DFT results

Within PBEsol + harmonic transition-state theory on rescaled r2SCAN geometries and vibrations, migration of the B interstitial in Ru in P6₃/mmc (fastest direction: [001], at 1 bar B₂H₆ and 1 bar H₂, dilute limit, compound formation neglected) (remark: the same calculation in r2SCAN missed its lab check on diffusivities; beyond the dilute limit, so only a formal value) is found to have a log10 permeability in atoms/(m·s) at 400 °C of 7.3 and a log10 permeability in atoms/(m·s) at 800 °C of 15.0.
Migration of the He interstitial in Cu in Fm-3m (exposed to helium at 1 bar, assuming the solute remains dilute and no compound precipitates) was studied in RPBE + harmonic transition-state theory on rescaled r2SCAN geometries and vibrations (remark: not checked against measurements; rough, as the barrier is comparable to kT), where its log10 permeability in atoms/(m·s) at 100 °C equals -38.9, its log10 permeability in atoms/(m·s) at 400 °C equals -14.2 and its log10 permeability in atoms/(m·s) at 800 °C equals -2.7.